formula	symmetry	functional	formation energy [eV per atom]
FeCo₂Ga₃	P4/mmm, No. 123	DFT (r2SCAN)	-0.12